DFT results

- fcc Cu, migration of the Ge(Cu)–V(Cu) pair, path: the lowest for long-range travel: DFT-PBEsol diffusion barrier 0.82 eV